DFT results

Ga2GeO5 (space group C2/c) by DFT (r2SCAN) -> mean distance from the Ga site to its first shell of neighbours 2.146 Å
Zr2Au4Ga3 (space group C2/m) by DFT (r2SCAN) -> mean distance from the Ga site to its first shell of neighbours 3.103 Å
Ga₆Ag₂AuPd (space group P2, No. 3) by DFT (r2SCAN) -> mean distance from the Ga site to its first shell of neighbours 2.763 Å
FeGaSi (space group C2/m) by DFT (PBEsol) -> mean distance from the Ga site to its first shell of neighbours 2.538 Å
CoAl2Ga2 (space group C2/m) by DFT (r2SCAN) -> mean distance from the Ga site to its first shell of neighbours 2.708 Å
Ga5N2As2Sb (space group Cm) by DFT (r2SCAN) -> mean distance from the Ga site to its first shell of neighbours 2.194 Å
Ga6S2Se2Te5 (space group C2/m) by r²SCAN+D3(BJ) -> mean distance from the Ga site to its first shell of neighbours 2.761 Å